GGA-PBE run on GaAlN2 (No. 156) (remark: without LO-TO splitting) finished: ω_max(Γ) = 685 cm⁻¹
LDA run on Ge2ZrTiO6 (No. 123) (remark: without LO-TO splitting) finished: ω_max(Γ) = 842 cm⁻¹
MACE-MPA-0 (machine-learned potential) run on ZrGeSi2Se8 (I-4) (remark: without LO-TO splitting) finished: ω_max(Γ) = 279 cm⁻¹
GGA-PBEsol run on Sc2GaN3 (No. 164) (remark: without LO-TO splitting) finished: ω_max(Γ) = 650 cm⁻¹